Calculations on an As dopant on a Se site (As_Se) (site 2 of 3) in ordered ZnS0.4Se0.6 (Cm) (substitution level 1/9) with PBEsol yield a lattice constant a of 6.735 Å, a lattice constant b of 3.890 Å, a lattice constant c of 16.19 Å, a mean distance from the doped site to its 4 nearest neighbours of 2.381 Å and a change in volume per atom of -0.130 %.